[r2SCAN] Hf3ZrFe4 (P4/mmm), (110) surface, 6.6 Å film: mean distance to the nearest neighbour = 2.691 Å, distance between the film's outermost nuclei = 4.811 Å, shortest distance between two atoms = 2.667 Å